Simulation summary

Crystal; System; Method; Remark; Result
amorphous InGaZnO4 of low density (5.53 g/cm³); "O atom (neighbours In at 2.12 Å (which has 4 O), In at 2.13 Å (5 O), In at 2.16 Å (5 O), Zn at 2.29 Å (4 O); 2.56 Å from the defect) at interstitial H (charge -1; as H on metal; nearest metals Zn at 1.6 Å, In at 2.0 Å, Zn at 3.2 Å, Zn at 3.3 Å and In at 3.7 Å)"; HSE06 ΔSCF on r2SCAN geometries; "not checked against measurements; a learned potential made the glass; usually not the lowest form at this charge; without the cell's charged background, about 0.2 eV higher per unit of positive charge"; O 1s chemical shift in binding energy, referenced to the average of all O sites in the defect-free film -0.84 eV
amorphous In-Ga-Zn-O (In:Ga:Zn = 3:1:2); Zn atom (bonded to 4 O at 1.87 to 2.07 Å), pristine structure from quench run 1; HSE06 on r2SCAN geometries; "such values missed their lab check; a learned potential made the glass"; ⁶⁷Zn NMR quadrupolar coupling parameter C_Q -31.1 MHz
HfO2(-111) (monoclinic, clean surface); one impact of a neutral 25 eV Ar atom, incident along the normal, aimed at a point 0.1 Å from the middle of the widest gap between the top atoms, on a line that passes 0.30 Å from O 2.0 Å below the top and 1.78 Å from Hf 1.5 Å below the top, slab at 0 K, at the moment of the greatest force on the projectile; r²SCAN; "not checked against measurements; one trajectory, not a mean"; potential energy referenced to the undisturbed surface and a distant projectile 13.88 eV
step in which adsorbed CH2C(O)CHC(C)O and adsorbed O react to give adsorbed CHC(O)CHC(C)O and adsorbed OH on Rh(211); -; harmonic transition-state theory on optB88-vdW//rev-vdW-DF2; the same calculation in rev-vdW-DF2 missed its lab check on barriers; "log10 k_fwd (s⁻¹ per site, unit coverages) at 200 °C -4.9; log10 k_fwd (s⁻¹ per site, unit coverages) at 300 °C -1.8; log10 k_fwd (s⁻¹ per site, unit coverages) at 400 °C 0.4; log10 of the reverse reaction rate per site in s⁻¹ at unit coverages and 300 °C -0.7"
180°-twisted HfS2 bilayer with AbC CbA stacking; under a normal load of 1 GPa, stacking sequence read from the bottom, uppercase = anion; optB86b-vdW; "not checked against measurements; sensitive to the choice of valence shells"; "total energy (enthalpy) minus that of the AbC AcB stacking 91.80 meV per unit cell; d_int (distance between the layers' facing atomic planes) 3.344 Å"
bare RuAl(110); N atom (bonded to 2 Ru and Al of the surface) of reacted NF3 (split into N (on Al and Ru) and 3 × F (on Al and Ru)), coverage 1.00 per nm²; RPBE ΔSCF on r2SCAN+rVV10 geometries; "its lab check passed, but had no case like this; other products may be lower"; N 1s binding energy (referenced to the Fermi level, calibrated to one measured line) 397.05 eV
amorphous In-Ga-Zn-O (In:Ga:Zn = 1:1:2); "Zn atom (bonded to 3 O; to 4 O without the defect; 2.19 Å from the defect) at an O vacancy (charge 0; the missing O was bonded to 1 In and 2 Zn; nearest metals In at 1.8 Å, Zn at 1.8 Å, Zn at 2.2 Å, Zn at 2.8 Å and In at 3.4 Å)"; r²SCAN; "such values missed their lab check; a learned potential made the glass"; "⁶⁷Zn NMR quadrupolar coupling parameter C_Q 21.9 MHz; asymmetry parameter of the nuclear quadrupole interaction 0.56"
bcc Mo(110)/Mo(110) interface with 12.5 × 10¹⁴ S atoms/cm² between the two sides; layers listed bottom to top, close-packed directions aligned; r²SCAN; "this method missed its lab check; an idealized interface"; work of separation along the weakest cleavage plane 0.61 J/m2